With r2SCAN+U, we obtain for Y₃FeO₆ (Cmc2₁) a 44 component of the elastic stiffness tensor in Voigt notation of 55.5 GPa, a 55 component of the elastic stiffness tensor in Voigt notation of 51.4 GPa and a 66 component of the elastic stiffness tensor in Voigt notation of 49.3 GPa.